First-principles data

According to r2SCAN+rVV10, a shorted capacitor of wurtzite Al0.67Sc0.33N (0001) on Ti-ended TiN(111) and under W(110) (8 cation planes thick, ordered alloy with zigzag chains of the rarer cation, rock-salt TiN and bcc W strained to fit the film, abrupt single-domain model, polarized toward the top interface, planes counted from the interface that the polarization points away from) (remark: not checked against measurements; the bottom electrode is strained by up to 5.6%) has a local density of states at the Fermi energy in cation plane 7 of 0.010 per eV per cation and a local density of states at the Fermi energy in cation plane 8 of 0.047 per eV per cation.
At the r2SCAN+rVV10 level, an MFM capacitor at V = 0 (film: Pca21 Hf0.5Zr0.5O2 (001), both electrodes: TiN (111) with Ti termination) (8 cation planes thick, ordered alloy, rock-salt TiN strained to fit the film, abrupt single-domain model, polarization counted from cubic fluorite, with Mo in place of the metal of the electrode's first plane at its top interface, polarized toward the top interface, planes counted from the interface that the polarization points away from) (remark: not checked against measurements) shows a local density of states at the Fermi energy in cation plane 7 of 0.0040 per eV per cation and a local density of states at the Fermi energy in cation plane 8 of 0.078 per eV per cation.
According to r2SCAN+rVV10, wurtzite ZnO(0001) sandwiched between short-circuited N-terminated MoN(0001) electrodes (monodomain film of 8 cation layers, abrupt interfaces, MoN in the NiAs structure strained to match it, layer 1 at the tail of the polarization vector) (remark: not checked against measurements; an electrode reconstructed) has a local density of states at the Fermi energy in cation plane 7 of 0.026 per eV per cation and a local density of states at the Fermi energy in cation plane 8 of 0.046 per eV per cation.
According to r2SCAN+rVV10, a shorted capacitor of polar (Pca21) Hf0.5Zr0.5O2 (001) between Si-ended CoSi2(001) electrodes (8 cation planes thick, ordered alloy, fluorite-type CoSi2 strained to fit the film, abrupt single-domain model, polarization counted from cubic fluorite, with 1/2 F added for each outermost cation at its top interface, polarized away from the top interface, planes counted from the interface that the polarization points away from) (remark: not checked against measurements; the electrode is strained by up to 5.1%; an electrode reconstructed) has a local density of states at the Fermi energy in cation plane 7 of 0.0053 per eV per cation and a local density of states at the Fermi energy in cation plane 8 of 0.17 per eV per cation.
According to r2SCAN+rVV10, a shorted capacitor of wurtzite Al0.67Sc0.33N (0001) on Pt(111) and under Nb-ended NbN(111) (8 cation planes thick, ordered alloy with zigzag chains of the rarer cation, fcc Pt and rock-salt NbN strained to fit the film, abrupt single-domain model, polarized toward the top interface, planes counted from the interface that the polarization points away from) (remark: not checked against measurements; the top electrode is strained by up to 5.0%) has a local density of states at the Fermi energy in cation plane 7 of 0.0085 per eV per cation and a local density of states at the Fermi energy in cation plane 8 of 0.038 per eV per cation.
According to r2SCAN+rVV10, a (001)-oriented polar orthorhombic Hf0.5Zr0.5O2 film (space group Pca2_1) between two short-circuited RuAl(110) electrodes (8 cation planes thick, ordered alloy, CsCl-type RuAl strained to fit the film, abrupt single-domain model, polarization counted from cubic fluorite, with 1 O added for each outermost cation at its top interface, polarized away from the top interface, planes counted from the interface that the polarization points away from) (remark: not checked against measurements; an electrode reconstructed) has a local density of states at the Fermi energy in cation plane 7 of 0.0045 per eV per cation and a local density of states at the Fermi energy in cation plane 8 of 0.091 per eV per cation.
At the r2SCAN+rVV10 level, a shorted thin-film capacitor of wurtzite-structured ZnO(0001) with O-terminated IrO2(101) as top and bottom electrodes (8 cation planes thick, rutile IrO2 strained to fit the film, abrupt single-domain model, planes counted from the interface that the polarization points away from) (remark: not checked against measurements) shows a local density of states at the Fermi energy in cation plane 7 of 0.0067 per eV per cation and a local density of states at the Fermi energy in cation plane 8 of 0.058 per eV per cation.
At the r2SCAN+rVV10 level, a short-circuited Mo(110)/wurtzite Al0.67Sc0.33N(0001)/Mo(110) capacitor (8 cation planes thick, ordered alloy with zigzag chains of the rarer cation, bcc Mo strained to fit the film, abrupt single-domain model, with Ru in place of the metal of the electrode's first plane at its top interface, polarized away from the top interface, planes counted from the interface that the polarization points away from) (remark: not checked against measurements; an electrode reconstructed) shows a local density of states at the Fermi energy in cation plane 7 of 0.011 per eV per cation and a local density of states at the Fermi energy in cation plane 8 of 0.050 per eV per cation.
At the r2SCAN+rVV10 level, a shorted thin-film capacitor of wurtzite-structured Al0.67Sc0.33N(0001) with Ti-terminated TiN(111) as top and bottom electrodes (8 cation planes thick, ordered alloy with zigzag chains of the rarer cation, rock-salt TiN strained to fit the film, single domain, with Ga in place of all the outermost cations at its top interface, polarized toward the top interface, planes counted from the interface that the polarization points away from) (remark: not checked against measurements; the electrode is strained by up to 5.6%; an interface reacted) shows a local density of states at the Fermi energy in cation plane 7 of 0.013 per eV per cation and a local density of states at the Fermi energy in cation plane 8 of 0.072 per eV per cation.
According to r2SCAN+rVV10, an MFM capacitor at V = 0 (film: Pca21 Hf0.5Zr0.5O2 (001), both electrodes: RuO2 (100) with O termination) (8 cation planes thick, ordered alloy, rutile RuO2 strained to fit the film, abrupt single-domain model, polarization counted from cubic fluorite, with 1/2 O removed and 1/2 N added for each outermost cation at its top interface, polarized toward the top interface, planes counted from the interface that the polarization points away from) (remark: not checked against measurements; an electrode reconstructed; the film became distorted at an interface) has a local density of states at the Fermi energy in cation plane 7 of 0.0025 per eV per cation and a local density of states at the Fermi energy in cation plane 8 of 0.059 per eV per cation.
At the r2SCAN+rVV10 level, an MFM capacitor at V = 0 (film: Pca21 HfO2 (001), both electrodes: TiN (111) with Ti termination) (8 cation planes thick, rock-salt TiN strained to fit the film, abrupt single-domain model, polarization counted from cubic fluorite, with 1/2 O removed and 1/2 F added for each outermost cation at its top interface, polarized away from the top interface, planes counted from the interface that the polarization points away from) (remark: not checked against measurements) shows a local density of states at the Fermi energy in cation plane 7 of 0.018 per eV per cation and a local density of states at the Fermi energy in cation plane 8 of 0.30 per eV per cation.
At the r2SCAN+rVV10 level, an MFM capacitor at V = 0 (film: Pca21 Hf0.5Zr0.5O2 (001), both electrodes: TaC (111) with Ta termination) (8 cation planes thick, ordered alloy, rock-salt TaC strained to fit the film, abrupt single-domain model, polarization counted from cubic fluorite, polarized from bottom to top, with one O moved from the film's outermost layer into the electrode at the top interface, one per 79 Å², neutral cell, planes counted from the interface that the polarization points away from) (remark: not checked against measurements; an electrode reconstructed; the defect may be spread over several sites) shows a local density of states at the Fermi energy in cation plane 7 of 0.0050 per eV per cation and a local density of states at the Fermi energy in cation plane 8 of 0.11 per eV per cation.
At the r2SCAN+rVV10 level, a shorted capacitor of tetragonal (P4mm) PbZr0.5Ti0.5O3 (001) between Ni(001) electrodes (16 cation planes thick, ending in (Zr,Ti)O2 below and PbO above, ordered alloy, fcc Ni strained to fit the film, single domain, polarized toward the top interface, planes counted from the interface that the polarization points away from) (remark: not checked against measurements) shows a local density of states at the Fermi energy in cation plane 7 of 1.7e-06 per eV per cation, a local density of states at the Fermi energy in cation plane 8 of 6.3e-07 per eV per cation, a local density of states at the Fermi energy in cation plane 9 of 1e-06 per eV per cation, a local density of states at the Fermi energy in cation plane 10 of 5.2e-06 per eV per cation, a local density of states at the Fermi energy in cation plane 11 of 2.1e-05 per eV per cation and a local density of states at the Fermi energy in cation plane 12 of 8.8e-05 per eV per cation.
At the r2SCAN+rVV10 level, the NiAl(110)/w-ZnO(0001)/NiAl(110) heterostructure under short-circuit boundary conditions (monodomain film of 8 cation layers, abrupt interfaces, NiAl in the CsCl structure strained to match it, layer 1 at the tail of the polarization vector) (remark: not checked against measurements) shows a local density of states at the Fermi energy in cation plane 7 of 0.0064 per eV per cation and a local density of states at the Fermi energy in cation plane 8 of 0.037 per eV per cation.